Simulation summary

* α-cristobalite SiO2(101) with 4.9 single silanols per nm², band of the bend of OH bonded to Si (mixed with the Si-O stretch of OH bonded to Si; the 3rd highest in wavenumber of 3 such; one mode per cell) at the reacting site after the step O-H* + SiMe2(NMe2)2 → O-SiMe(NMe2)2* + CH4, 1.6 nm² cell: GGA-PBEsol (remark: not checked against measurements; the product may have lower forms; rough, from few k-points) infrared intensity per cell, sum of the two in-plane polarizations 250 km/mol